Within DFT (r2SCAN), defect chalcopyrite CoGa2S4 is found to have a density of 3.75 g/cm^3, an energy relative to competing phases of -17 meV per atom and a cohesive energy of the solid of 3.92 eV per atom.
wurtzite BeSe (temperature: 300) was studied in DFT (r2SCAN), where its c-axis lattice thermal conductivity at 300 K from the Boltzmann transport equation with r2SCAN equals 80.42 W/m-K.